First-principles data

[r²SCAN] CuMn (P4/mmm): calculated density = 7.38 g/cc, atomization energy per atom = 3.59 eV/atom, electronic DOS g(EF) = 0.40 per eV per atom
[BEEF-vdW] BN5Sr2 (R-3m), compare: mixture: formation energy calculated with the BEEF-vdW functional = -0.724 eV/atom, standard deviation σ_BEEF of the formation energy E_f = 0.167 eV/atom, ensemble spread of the energy of decomposition into competing phases = 76 meV atom⁻¹, ensemble fraction with E < E(competing-phase mixture) = 70 %
[r²SCAN+U] LiFeTiO4 (Imma), element: Li: binding energy averaged over all Li atoms in the crystal = 5.03 eV/atom, average potential vs. Li metal for complete Li removal = 5.03 V, ΔV/V0 on Li insertion (V0 = volume of the Li-free host) = 3.4 %, ΔE vs. competing phases (all Li extracted) = 267 meV atom⁻¹, average voltage for full Li extraction = 5.03 V
[GGA-PBEsol] F6HgTh (P21/m): E_form = -3.09 eV/atom
[r²SCAN] LaNi8 (R3m): net magnetization = 0.47 μB per atom
[optB86b-vdW] AgTiZr2 (P4/mmm): calculated density = 7.19 g/cc, energy above the convex hull of competing phases = 140 meV atom⁻¹, electronic DOS g(EF) = 1.66 per eV per atom
[GGA-PBE] CuMnS2 (I-42d): E_form = -0.43 eV/atom
[r²SCAN] ZrTa6B4C5 (P-6m2): net magnetization = 0.00 μB per atom
[HSE] CdK2Sb2Sr (Pmc21): calculated minimum vertical gap between the valence and conduction bands = 0.86 eV
[HSE] BeO6P2 (Fdd2): calculated energy band gap = 7.92 eV
[DD-r²SCANH with spin-orbit coupling] Cs2AgBiCl6 double perovskite (Fm-3m): calculated energy band gap = 3.29 eV [experiment: band gap 2.77 eV (elpasolite (double perovskite), powder, indirect)]
[r²SCAN] WNi6Al (P4/mmm): E_form = -0.23 eV/atom
[r²SCAN] GeLuV (P4/nmm): E_form = -0.64 eV/atom
[PET-OMat, harmonic (on a structure that the potential relaxed and DFT didn't)] AsBeNaNi2 (P4/nmm): wavenumber of the lowest-lying q = 0 optical phonon computed with an ML potential (negative for an unstable mode) = 91 cm⁻¹, highest zone-centre mode wavenumber from an ML force field neglecting LO/TO splitting = 455 cm⁻¹, lowest cell-doubling zone-boundary phonon frequency (MLIP, imaginary modes shown as negative) = 31 cm⁻¹, largest imaginary phonon frequency from a machine-learning potential (given as negative, 0 if none) = 0 cm⁻¹, maximum phonon frequency (machine-learning potential) = 457 cm⁻¹, average phonon frequency from a machine-learning interatomic potential = 227 cm⁻¹
[GGA-PBE] Mn4Fe7Ge4 (P-43m): E_form = -0.07 eV/atom
[r²SCAN] Co2GeSi2 (P-3m1): net magnetization = 0.00 μB per atom